[ωB97X-D3(BJ)] gaseous GeH3(OtBu), name: (tert-butoxy)germane: Ge partial atomic charge (Hirshfeld) = 0.36 e, Hirshfeld net atomic charge of each hydrogen atom bonded only to the central germanium atom = -0.07 e, Hirshfeld charge on the tert-butoxide ligand = -0.17 e
[HSE] wurtzite AlN alloyed with Ca at 4.17% of the metal sites and O at 4.17% of the non-metal sites, stress-free, one quasi-random Al46Ca2N46O2 cell, single domain (remark: not checked against measurements): e33 = 1.62 C/m2, e31 = -0.62 C/m2, e15 = -0.34 C/m2, e31,f piezoelectric coefficient of a substrate-clamped film = -1.15 C/m2
[B2GP-PLYP-D3(BJ)//ωB97X-D3(BJ)] the gas-phase dissociative ionization e⁻ + GeMeBr2 → GeBr2 + CH3⁺ + 2 e⁻ (remark: not checked against measurements): thermochemical reaction threshold ΔE(0 K) = 11.06 eV
[ωB97M-V without VV10//ωB97X-D3(BJ)] gaseous LuCl3, name: lutetium trichloride: permanent dipole moment (PDM) = 0.01 D
[PBE0-D3(BJ)//ωB97X-D3(BJ)] gas-phase dissociative electron attachment e⁻ + Zn(NMe2)2 → Zn(NMe2)⁻ + NMe2 (remark: not checked against measurements): thermochemical reaction threshold ΔE(0 K) = 1.46 eV
[HSE06 on r²SCAN geometries] underdense amorphous InGaZnO4 of density 5.53 g/cm³, O atom (bonded to 1 In, 1 Ga and 2 Zn at 1.88 to 2.37 Å), defect-free, quenched sample 3 (remark: such values missed their lab check; a learned potential made the glass; the sign means little, as η is near 1): ¹⁷O quadrupolar coupling constant C_Q = -4.04 MHz
[harmonic transition-state theory on rev-vdW-DF2] surface reaction CH3C(CH3)NC(ads) → CH3C(CH2)NC(ads) + H(ads) on Ni/Si-terminated NiSi(111) with 13.0 Si adatoms per nm², 1.16 nm² cell (remark: this method missed its lab check on clean surfaces' barriers): log10 k_fwd (s⁻¹) at 200 °C = 4.6, log10 k_fwd (s⁻¹) at 300 °C = 5.9, log10 k_fwd (s⁻¹) at 400 °C = 6.8
[r²SCAN + Boltzmann transport with a constant relaxation time] LaRhIn in P-62m, r2SCAN structure (remark: this method missed its lab check on Hall coefficients for a constant mean free path; a component's sign depends on the scattering that is assumed): ordinary R_H at 295 K (H ∥ a, low-field limit, negative if electron-like) = -2.56 ×10⁻¹⁰ m³/C, ordinary weak-field Hall coefficient at 295 K with the field along the c axis (negative for electron-like carriers) = -3.67 ×10⁻¹⁰ m³/C, ordinary R_H at 295 K (low-field limit, directional average, negative if electron-like) = -2.93 ×10⁻¹⁰ m³/C